Simulation summary

LDA on r2SCAN+rVV10 geometries gives an MFM capacitor at V = 0 (film: Pca21 Hf0.5Zr0.5O2 (001), both electrodes: W (110)) (8 cation planes thick, ordered alloy, bcc W strained to fit the film, abrupt single-domain model, polarization counted from cubic fluorite, with 1/6 O added for each outermost cation at its top interface, at the bottom electrode) (remark: the same calculation in r2SCAN+rVV10 missed its lab check; includes any change in the interface's bonding) a ΔΦ_B for electrons (P away from electrode − P toward electrode) of -0.41 eV.